Computed values

Sc4AgGa2Al (space group R-3m)
functional: mBEEF
DOS near E_F (about ±0.4 eV): 0.658 states/eV per atom

Hf₃SSe₃Te₂ (space group P3m1, #156)
functional: rVV10
DOS near E_F (about ±0.4 eV): 0.220 states/eV per atom

V12NiSi3 (space group Pmmm), neutral Si vacancy (site 2 of 2), 32-atom cell
functional: HISS
DOS near E_F (about ±0.4 eV): 0.663 states/eV per atom

Ba₅Ge₂Bi (space group Fmmm, #69)
functional: LDA
DOS near E_F (about ±0.4 eV): 0.478 states/eV per atom

AuMn₄C₂As (space group P6̄m2, #187), Fe_Mn center (site 1 of 2), 1 in 16
functional: HSE06
DOS near E_F (about ±0.4 eV): 0.346 states/eV per atom
spin polarization P close to the Fermi level: -14.53 %
total spin magnetic moment of the cell: 46.33 μ_B
maximum local spin moment: 3.182 μ_B

Mo₂WTi₃B₄ (space group Amm2, #38), neutral Mo_Ti center (10-fold site), 30-atom cell
functional: AM05
DOS near E_F (about ±0.4 eV): 0.336 states/eV per atom

AgRhMg₃ (space group C2/c, #15), Cd_Mg center (next to 2 Ag, 9 Mg and 3 Rh), 1 in 18
functional: rev-vdW-DF2
DOS near E_F (about ±0.4 eV): 0.406 states/eV per atom

W₃NbS₆Se₂ (space group Imm2, #44)
functional: TPSS
remark: doubtful
DOS near E_F (about ±0.4 eV): 0.273 states/eV per atom

ZrMnFeP2 (space group I-4m2)
functional: r2SCAN+SOC
DOS near E_F (about ±0.4 eV): 0.538 states/eV per atom

PdRh₂Y₅ (space group Fmmm, #69), neutral Nᵢ center, 32-atom cell
functional: HSE06
DOS near E_F (about ±0.4 eV): 0.609 states/eV per atom

Mo₇Ti (space group P4/mmm, #123), neutral Ti_Mo center (site 4 of 4), 32-atom cell
functional: r²SCAN
DOS near E_F (about ±0.4 eV): 0.560 states/eV per atom

Au₂Pd₃Pt (space group P4/mmm, #123), neutral Pd_Au center, 24-atom cell
functional: HSE06
DOS near E_F (about ±0.4 eV): 0.801 states/eV per atom

Ti₆O₇ (space group C2/m, #12)
functional: r²SCAN
DOS near E_F (about ±0.4 eV): 0.390 states/eV per atom

Ir₈Mo₂₃Cd (space group I4̄m2, #119)
functional: HSE06
DOS near E_F (about ±0.4 eV): 0.740 states/eV per atom

Ir₂MgO₆ (space group P4₂/mnm, #136), neutral V_Ir center, 36-atom cell
functional: HSE06
DOS near E_F (about ±0.4 eV): 0.222 states/eV per atom

δ-AuSn (space group P63/mmc)
functional: LDA
DOS near E_F (about ±0.4 eV): 0.333 states/eV per atom

TiNaCs₂F₆ (space group Fm3̄m, #225), neutral V_Cs center, 30-atom cell
functional: HSE06
remark: doubtful: the run may have ended in a false, metastable or unconverged electronic or spin state
DOS near E_F (about ±0.4 eV): 0.141 states/eV per atom
spin polarization P close to the Fermi level: 100 %
maximum local spin moment: 0.737 μ_B

AuPd₂Pt₉ (space group P4/mmm, #123), neutral Pd_Pt center (site 1 of 4), 24-atom cell
functional: LDA
DOS near E_F (about ±0.4 eV): 1.505 states/eV per atom

TaTiC₂ (space group P4mm, #99), Hf_Ta center (site 3 of 3), 1 in 12
functional: mBEEF
DOS near E_F (about ±0.4 eV): 0.268 states/eV per atom

GeP (space group R3̄m, #166)
functional: r2SCAN+D3(BJ)
DOS near E_F (about ±0.4 eV): 0.046 states/eV per atom

BaAg2InSe4 (space group I-42m)
functional: PBEsol
remark: doubtful: the average over energy may be far from the value at the Fermi level itself, and can even change the other way
DOS near E_F (about ±0.4 eV): 0.265 states/eV per atom

Ba2Sr3In5Sn (space group P-6m2)
functional: N12
DOS near E_F (about ±0.4 eV): 0.494 states/eV per atom

In₅CoSc (space group P4/mmm, #123), Cu_Co center, 1 in 4
functional: r²SCAN
DOS near E_F (about ±0.4 eV): 0.410 states/eV per atom

ScHf3N4 (space group Pm-3m), neutral N vacancy (next to 4 Hf and 2 Sc), 32-atom cell
functional: r2SCAN+D3(BJ)
DOS near E_F (about ±0.4 eV): 0.299 states/eV per atom